Computed values

N2H4 adsorbed on Mo(321) precovered with 10.8 F per nm², 1.11 nm² cell
functional: optB88-vdW//rev-vdW-DF2
remark: the same calculation in rev-vdW-DF2 missed its lab check on clean surfaces; the layer rearranges into a higher form than its reference, and a lower one may exist
E$_{ad}$ (negative = bound): -1.41 eV
weakening of adsorption relative to the clean surface (positive if weaker): 0.44 eV